First-principles data

Formula	Case	Method	Remark	Thermochemical threshold energy at 0 K [eV]
gas-phase dissociative ionization e⁻ + BHMeCl → BMeCl⁺ + H + 2 e⁻	-	PBE0-D3(BJ)//ωB97X-D3(BJ)	not checked against measurements	11.00
reaction ZnCl(g) + e⁻ → Zn⁺(g) + Cl⁻(g) + e⁻	-	B2GP-PLYP-D3(BJ)//ωB97X-D3(BJ)	not checked against measurements	7.88
the gas-phase dissociative ionization e⁻ + GaHMe → GaH⁺ + CH3 + 2 e⁻	-	CCSD(T)//ωB97X-D3(BJ)	not checked against measurements	9.91
the gas-phase dissociative electron attachment e⁻ + TaF(OH) → TaF⁻ + OH	-	r2SCAN-D4//ωB97X-D3(BJ)	not checked against measurements; a ground state's spin is unsure	5.02
dissociative electron capture by gaseous C2F3I to give CFICF + F⁻	parent molecule: trifluoroiodoethylene	CCSD(T)//ωB97X-D3(BJ)	not checked against measurements	2.01
gas-phase dissociative ionization e⁻ + AlMe(OtBu) → Al(OtBu) + CH3⁺ + 2 e⁻	-	CCSD(T)//ωB97X-D3(BJ)	not checked against measurements	11.13
the gas-phase ion-pair formation e⁻ + PO2F → PO2⁺ + F⁻ + e⁻	-	CCSD(T)//ωB97X-D3(BJ)	not checked against measurements	12.50
gas-phase dissociative ionization e⁻ + Ta(NtBu)F3 → Ta(NtBu)F2 + F⁺ + 2 e⁻	-	r2SCAN-D4//ωB97X-D3(BJ)	not checked against measurements	24.05